{"compound": "trigonal AlWGe(2-1-11) surface", "space_group": "P3_212", "system": "sites: 1", "method": "RPA, on RPBE's structures", "carbon adsorption energy in the random phase approximation [eV]": 1.32}
{"compound": "Ni7Si", "space_group": "Fm-3m", "system": "(111) surface, sites: 1", "method": "RPA, on RPBE's structures", "carbon adsorption energy in the random phase approximation [eV]": 2.18}